DFT (PBEsol) run on polar orthorhombic ZrO2 (space group 29) with cation-site Sr at 3.12% and compensating O vacancies on 1.56% of the O sublattice, clamped to the polar phase's (111) plane at +3% biaxial strain, in its own lowest orientation, one quasi-random Zr31SrO63 cell (remark: not checked against measurements) finished: relative energy with respect to the ferroelectric Pca2_1 film = 0.0 meV per formula unit
r2SCAN+rVV10 run on SiI4/anatase-TiO2(101), clean surface, coverage 0.86 per nm², reacted: split into SiI3 (on O and Ti) and I (on Ti), 1 I-Si bond opened (remark: not checked against measurements; other products may be lower) finished: ΔE_ads, reactive, from the gas phase (exothermic < 0) = -1.87 eV
B2GP-PLYP-D3(BJ)//ωB97X-D3(BJ) run on dissociative electron attachment to gas-phase MnOF yielding MnF⁻ + O (remark: not checked against measurements) finished: thermodynamic threshold (T = 0 K) = 2.62 eV
a collision-limit estimate on PBE0-D3(BJ) run on gas-phase reaction Rh(MeCp)(cod) → Rh(MeCp) + cod, cod: 1,5-cyclooctadiene (remark: not checked against measurements) finished: common logarithm of an upper bound on the high-pressure-limit rate constant in s⁻¹ at 200 °C = -18.1, common logarithm of an upper bound on the high-pressure-limit rate constant in s⁻¹ at 300 °C = -11.2, common logarithm of an upper bound on the high-pressure-limit rate constant in s⁻¹ at 400 °C = -6.4
optB88-vdW//rev-vdW-DF2 run on PH2_ads → PH_ads + H_ads on aluminum-terminated theta-phase CuAl2(001) (remark: not checked against measurements) finished: ΔE_rxn (species adsorbed separately) = -0.48 eV
scalar-relativistic MP2 run on an isolated pair of neutral Co and Hg atoms, lowest electronic state found, classical scattering by the repulsive part of the potential, by centre-of-mass energy (remark: not checked against measurements; less sure, as one determinant describes the pair poorly; far from CCSD(T), as second order isn't enough) finished: σ_MT(E = 100 eV) = 4.63 Å², σ_MT(E = 300 eV) = 2.91 Å²
rev-vdW-DF2 run on CH2C(CH)O/Rh(111) (remark: this method missed its lab check) finished: E_form (ref. CH4(g), H2O(g), H2(g)) = 3.35 eV
a collision-limit estimate on ωB97M-V//PBE0-D3(BJ) run on gas-phase reaction Si(OtBu)4 → Si(OtBu)3 + OtBu (remark: not checked against measurements) finished: common logarithm of an upper bound on the high-pressure-limit rate constant in s⁻¹ at 200 °C = -38.2, common logarithm of an upper bound on the high-pressure-limit rate constant in s⁻¹ at 300 °C = -27.7, common logarithm of an upper bound on the high-pressure-limit rate constant in s⁻¹ at 400 °C = -20.4
DFT (r2SCAN) run on RuAl in Pm-3m, free-standing 2.95 nm thick (110) film, 14 atomic layers (remark: magnetic here, unlike the bulk, perhaps spuriously) finished: separation of atomic planes 1 and 2 from the top after relaxation = 2.092 Å, separation of atomic planes 2 and 3 from the top after relaxation = 2.100 Å, separation of atomic planes 3 and 4 from the top after relaxation = 2.110 Å
PBEsol + Landauer transport run on C guest atom in an interstitial hole of the asymmetric 64° (8 -9 1 12)/(3 2 -5 -18) grain boundary of A3 (hcp) Ru, site ranked 55 of 106 from the most stable by a learned potential, 0.8 solute atoms per nm² (remark: the same calculation in r2SCAN missed its lab check on pure metals' clean boundaries) finished: additional specific resistance due to the solute = 0.019 fΩ m², AR = 0.711 fΩ m², ⟨R⟩ for electrons impinging from the (8 -9 1 12) grain = 54.0 %, ⟨R⟩ for electrons impinging from the (3 2 -5 -18) grain = 55.9 %, G/A (Landauer) = 0.7734 ×10¹⁵ S/m²
DFT (PBEsol) run on Si(100)-(2×1) with 0.5 ML NH2 and 0.5 ML H (one of each on every dimer, NH2 all on one side of the row), band of the Si-H stretch of SiH bonded to three Si (3 modes per cell) at the reacting site before the step N-H* + HfCl4 → N-HfCl3* + HCl, 1.2 nm² cell (remark: not checked against measurements) finished: infrared intensity per cell for polarization perpendicular to the surface = 54 km/mol
r2SCAN+rVV10 run on Ti(OtBu)4 adsorbed on α-cristobalite SiO2(101) with 4.9 single silanols per nm², coverage 0.61 per nm², intact (remark: this method missed its lab check) finished: adsorption energy E_ads (negative = exothermic) = -1.34 eV
scalar-relativistic r2SCAN run on isolated system of one neutral aluminum atom and one neutral titanium atom, lowest electronic state found, positive if the Ti end is positive finished: dipole at 0.45 Å internuclear separation = 4.04 D, dipole at 0.5 Å internuclear separation = 4.15 D, dipole at 0.6 Å internuclear separation = 4.14 D, dipole at 0.7 Å internuclear separation = 3.45 D, dipole at 0.8 Å internuclear separation = 0.87 D, dipole at 0.9 Å internuclear separation = 2.16 D
rev-vdW-DF2 run on Al(C2H5)2(CH3) on the Al-terminated (110) surface of Al3Ti (remark: some starts fell apart, so it may be short-lived) finished: ΔZPE of adsorption = 0.01 eV, net Bader charge of the adsorbate = -1.15 e, adsorbate-induced work function change, one adsorbate per 1.4 nm² = -0.33 eV, maximum harmonic vibrational wavenumber of the adsorbate = 2997 1/cm
PBEsol + transition-state theory with r2SCAN vibrations run on lanthanum silicide (LaSi2) in I41/amd, #141, La-site vacancy (remark: the same calculation in r2SCAN missed its lab check on diffusion in compounds; a lower path may exist) finished: base-10 logarithm of the point-defect diffusivity (cm²/s) at 300 °C for migration within the basal plane = -29.8
DFT-LDA run on orthorhombic antipolar Hf0.5Zr0.5O2 (space group No. 61, Pbca) containing germanium on 6.25% of its cation sites, clamped to the polar phase's (001) plane at -1% biaxial strain, in its own lowest orientation, one quasi-random Hf15Zr15Ge2O64 cell (remark: not checked against measurements) finished: minimum pseudocubic lattice parameter = 4.927 Å, middle pseudocubic lattice parameter = 5.017 Å, pseudocubic long-axis length = 5.162 Å
B2GP-PLYP-D3(BJ)//ωB97X-D3(BJ) run on gas-phase GaO⁺ production via e⁻ + GaO(OH) → GaO⁺ + OH + 2e⁻ (remark: not checked against measurements) finished: thermodynamic threshold (T = 0 K) = 13.81 eV
PBEsol on rescaled r2SCAN geometries run on CoSi2 in Fm-3m, free-standing 1.84 nm thick (111) film, 18 atomic layers, both faces Si-terminated and cut 0.77 Å above the next Co layer, with 8.2 O atoms/nm² adsorbed in an ordered layer on the top face, 300 K, current along [10-1] (remark: not checked against measurements) finished: ballistic Landauer conductance per width = 16.7 G₀/nm, area-specific ballistic conductance G_bal/A = 0.704 ×10¹⁵ S/m², area-normalized ballistic conductance relative to bulk = 0.875, CRTA conductivity divided by the bulk value at identical τ = 0.612, G_bal/G_bal,clean along the same crystal direction = 0.866
r2SCAN+rVV10 run on amorphous SiOCN with 11% H (modelled as Si40O40N18C10H14), reaction Si-N + HF → Si-F + H-N of one molecule with one Si-N bond, at one 1.77 Å bond picked as typical, with the attacked Si bonded to 1 O, 2 N and 1 C, and the leaving N to 3 Si at angles of 107° and 122° to the bond, in the product (remark: the glass is a bond-switching model; the molecule splits at another bond first; the attacked bond doesn't fully break) finished: QTAIM charge of the attacked Si center = 3.08 e, net atomic charge of the leaving N from Bader analysis = -2.00 e, net atomic charge of the molecule's F from Bader analysis = -0.89 e, Bader charge of the transferred hydrogen = 0.46 e
scalar-relativistic Hartree-Fock run on isolated system of one neutral selenium atom and one neutral tungsten atom, lowest electronic state found, classical scattering by the repulsive part of the potential, by centre-of-mass energy (remark: not checked against measurements) finished: σ_MT(E = 100 eV) = 4.93 Å², σ_MT(E = 300 eV) = 3.11 Å², σ_MT(E = 1000 eV) = 1.73 Å², σ_MT(E = 3000 eV) = 0.968 Å²
hybrid DFT (HSE06) run on indium gallium zinc oxide (InGaZnO4) in P2/m, #10, pair made of interstitial O and an Al atom occupying a Ga lattice site, Ga and Zn ordered in rows, charge +1, spin 1/2, about Cs symmetry, nucleus: In with 6 O at 2.16 to 2.24 Å, 4.62 Å from the atom with the most spin (remark: the isotropic part lacks core polarization) finished: ¹¹⁵In HFC tensor principal value closest to zero = -10.3 MHz, ¹¹⁵In A-tensor principal component (middle in magnitude) = -10.7 MHz, ¹¹⁵In hyperfine A-tensor eigenvalue with the largest absolute value = -11.0 MHz
PBE0-D3(BJ)//ωB97X-D3(BJ) run on electron-impact cracking of NbF5 gas to NbF4⁺ + F + 2e⁻ (remark: not checked against measurements) finished: thermodynamic threshold (T = 0 K) = 13.37 eV
transition-state theory on r2SCAN+rVV10 run on clean TiN (100) facet, reaction WF6 → WF5* + F* at a full inhibitor layer of bis(dimethylamino)dimethylsilane (bound by SiMe2(NMe2)2 → SiC4H12N* + C2H6N*; 1.1 per nm²), less one molecule per cell,, 1.78 nm² cell, gas at 10 Pa (remark: not checked against measurements; its electronic state is in doubt; with estimated vibrations) finished: Arrhenius parameter E_a for the rate constant from the adsorbed state at 400 °C = 0.64 eV, log10 of the pre-exponential factor for the reaction from the adsorbed state in s⁻¹ at 400 °C = 13.3, log10 of the rate constant from the adsorbed state in s⁻¹ at 400 °C = 8.5, lg(k_rev/s⁻¹), T = 400 °C = -0.5, log10 of the reaction probability at 400 °C = 0.0
RPBE on rev-vdW-DF2 geometries run on one Pd atom on free-standing monolayer 1H-TaS2 with one S vacancy in the upper face (remark: the same calculation in r2SCAN+rVV10 missed its lab check) finished: binding energy at the global-minimum site with respect to the free atom, positive if bound = 2.95 eV, energy at the top of the pass-through barrier, relative to the atom far from the sheet = -0.44 eV, energy change from an adatom on the pristine sheet to the most stable site = -0.65 eV, energy at the top of the pass-through path measured from the adatom state on the pristine monolayer = 1.86 eV
RPBE//rev-vdW-DF2 run on reaction star-C4* → CCC* + C* on Al-terminated γ-TiAl(110), star-C4: three bare carbon atoms around a fourth (remark: not checked against measurements) finished: ΔE_rxn (species adsorbed separately) = -0.40 eV
rev-vdW-DF2//r2SCAN+rVV10 run on Cu2O(100) with 5.6×10¹⁴ cm⁻² bridging OH (copper native oxide model), reaction Ru(EtCp)2 → C14H17Ru* + H* (by C-H scission; Ru(EtCp)2 = bis(ethylcyclopentadienyl)ruthenium) at a full inhibitor layer of acetic acid (bound by AcOH + OH* → C2H3O2* + H2O; 5.6 per nm²), 1.43 nm² cell (remark: not checked against measurements; other bonds change too) finished: ΔE_rxn (separated reactants → adsorbed products) = 1.78 eV
hybrid DFT (HSE06) run on Si2N2O in Cmc21, #36, O-site vacancy, charge +1, spin 1/2, about Cs symmetry, nucleus: N with 3 Si at 1.69 to 1.75 Å, 1.69 Å from the atom with the most spin, mean of 2 alike, the lower in isotropic coupling's size of 2 such (remark: this charge is never the stable one) finished: ¹⁴N principal hyperfine coupling constant (smallest in magnitude) = 9.96 MHz, ¹⁴N A-tensor eigenvalue of intermediate magnitude = 10.1 MHz, A(¹⁴N) principal value (largest in magnitude) = 18.5 MHz, core contribution to A_iso(¹⁴N) = -2.55 MHz
r2SCAN-D4//ωB97X-D3(BJ) run on gas-phase dissociation Co(CO)(NO)(NCMe) → Co(CO)(NCMe) + NO, NCMe: acetonitrile (remark: not checked against measurements; the double hybrid and the other functionals disagree) finished: D_0 = 2.18 eV
r2SCAN+rVV10//rev-vdW-DF2 run on reaction CHC* → CH* + C* on Co/Si-terminated CoSi(100) precovered with 12.8 Si per nm², 1.17 nm² cell (remark: not checked against measurements; the surface itself rearranges; the products may have a lower form, or attract; the slab's lower magnetic state isn't used) finished: ΔE_rxn (species adsorbed separately) = 0.52 eV
rev-vdW-DF2 run on SiH3OC(CH3)(CHC(CH3)(O)) on the (111) surface of platinum (remark: a lower, chelated state may have been missed) finished: ΔZPE of adsorption = -0.07 eV, net Bader charge of the adsorbate = 0.24 e, adsorbate-induced work function change, one adsorbate per 1.29 nm² = -1.51 eV, maximum harmonic vibrational wavenumber of the adsorbate = 3057 1/cm
r2SCAN+rVV10//rev-vdW-DF2 run on the reaction CH3C(CH)CH3* → CH3C(C)CH3* + H* on Mo/N-terminated β-Mo2N(001) (remark: the same calculation in rev-vdW-DF2 missed its lab check) finished: forward activation barrier from the adsorbed reactant = 0.22 eV
PBE0-D3(BJ)//ωB97X-D3(BJ) run on ion-pair process e⁻ + TaF5(PH3) → [TaF5]⁻ + [PH3]⁺ + e⁻ (gas phase) (remark: not checked against measurements) finished: thermodynamic threshold (T = 0 K) = 9.19 eV